When Li4SrLa3V6O18 (P4/mmm) is calculated with DFT (r2SCAN), the shear elastic modulus is 100 GPa and the tensile modulus is 254 GPa.

When rhombohedral MoBO3 (R-3c, #167) is calculated with DFT (r2SCAN), the shear elastic modulus is 77 GPa and the tensile modulus is 205 GPa.

We ran DFT (r2SCAN) on B1 CsF and found that its shear elastic modulus is 11 GPa and its tensile modulus is 28 GPa. In the lab, it shows a shear modulus of 9.61 GPa (NaCl structure, polycrystal, 298 K, Voigt-Reuss-Hill average of single-crystal constants, from single-crystal elastic constants) and a Young's modulus of 25.41 GPa (NaCl structure, polycrystal, 298 K, Voigt-Reuss-Hill average of single-crystal constants, from single-crystal elastic constants).

We ran DFT (r2SCAN) on orthorhombic CuCo2Fe2Y (Amm2, #38) and found that its shear elastic modulus is 49 GPa and its tensile modulus is 130 GPa.

When cubic Zn4Rh3Co (Im-3m, #229) is calculated with DFT (r2SCAN), the shear elastic modulus is 78 GPa and the tensile modulus is 204 GPa.

When hexagonal VPdSe4 (P63/mmc, #194) is calculated with DFT (r2SCAN), the shear elastic modulus is 17 GPa and the tensile modulus is 45 GPa.

When triclinic Cs2Se2O7 (P1, #1) is calculated with DFT (r2SCAN), the shear elastic modulus is 7 GPa and the tensile modulus is 18 GPa.

We ran DFT (r2SCAN) on YMn2Si2C (P4/mmm) and found that its shear elastic modulus is 95 GPa and its tensile modulus is 228 GPa.